| Crystal | Theory | ρ_calc [g/cm³] | Decomposition energy ΔEd (compound minus competing phases) [meV per atom] |
|---|---|---|---|
| cubic CsFeO2 | r²SCAN+U | 4.71 | 23 |